Computed values

Formula	Space group	System	Functional	Remark	Result
HZO	Pc	complex of Y on the Hf site and F on the O site, polar orthorhombic phase, Hf and Zr in alternate (001) planes, charge +1, spin 1/2, on the O site with 2 Hf and 1 Zr at a mean 2.11 Å, about C1 symmetry, nucleus: Zr with 7 O at 2.09 to 2.26 Å, 2.12 Å from the atom with the most spin	PBEsol on HSE06 geometries	a lower, rearranged state exists; the sign means little, as η is near 1	⁹¹Zr quadrupole coupling constant C_Q -16.5 MHz
monoclinic zirconia	-	complex of Cl on the O site and Al on the Zr site, charge +1, spin 1/2, on the O site with 3 Zr at a mean 2.09 Å, about C1 symmetry, nucleus: Zr with 7 O at 2.01 to 2.41 Å, 2.17 Å from the atom with the most spin	r²SCAN on HSE06 geometries	this charge is never the stable one	⁹¹Zr quadrupole coupling constant C_Q -31.7 MHz; N↑ − N↓ in the atom's Voronoi cell -0.013 electrons